According to SevenNet-l3i5 (machine-learned potential), Hf<sub>5</sub>N<sub>5</sub>SO (Cm, #8) has a volume of 13 Å^3/atom.

At the GGA-PBEsol level, In<sub>4</sub>Al<sub>2</sub>As<sub>3</sub>Sb<sub>3</sub> (P1, #1) shows a lattice parameter a of 4.371 Å, a lattice constant b of 7.540 Å and a c-axis length of 11.55 Å.

According to optB88-vdW, a neutral vacancy on the W sublattice (VW) in WSe<sub>2</sub> (P6<sub>3</sub>/mmc, #194) ((0001) biaxial strain ε = -4.5%, 24-atom cell, Se-rich limit) (remark: doubtful: it includes the strain energy of another functional's geometry) has an E<sub>f</sub> of 2.7 eV.

According to GGA-PBEsol, the (0 0 1) face of face-centered cubic Au (6.2-Å-thick slab) has a specific surface energy of 1.2 J m⁻². Experimentally, Au (Fm-3m) has a mean surface energy of 1.35 J/m² (solid-vapor).